Computed values

Formula; Space group; Functional; Result
Hf2Fe9Al8; R-3m; r²SCAN; "Bader partial charge averaged over Hf sites 1.45 e; Bader partial charge averaged over Fe sites -1.38 e; Bader partial charge averaged over Al sites 1.19 e"
orthorhombic Ba₂Au₃Sb; Fmmm; r²SCAN; "interband contribution to ε2 at 0.5 eV 13; interband contribution to ε2 at 0.75 eV 25; interband contribution to ε2 at 1 eV 16; interband contribution to ε2 at 1.25 eV 18; interband contribution to ε2 at 1.5 eV 16; interband contribution to ε2 at 2 eV 11"
tetragonal Y₂Sc₂Ge₂C; I4/mmm; r²SCAN; mean atomic volume 20.8 Å3/atom
orthorhombic Zr₃Al; Pmmn; r²SCAN; "R(450 nm) 56 %; R(550 nm) 57 %; R(633 nm) 57 %; R(650 nm) 57 %"
SrIr3Al2; P6/mmm; r²SCAN; "Bader partial charge averaged over Sr sites 1.40 e; Bader partial charge averaged over Ir sites -1.83 e; Bader partial charge averaged over Al sites 2.05 e"
HfCuZn2; Cmcm; r²SCAN; "NN Cu–Zn separation 2.45 Å; NN Hf–Cu separation 2.69 Å"
MnInF5; Immm; HSE06; calculated smallest direct gap 4.07 eV
tetragonal Sr₂Cu₃ZnSb₄; P4̄m2; r²SCAN; "interband contribution to ε2 at 3 eV 16; interband contribution to ε2 at 5 eV 7.4"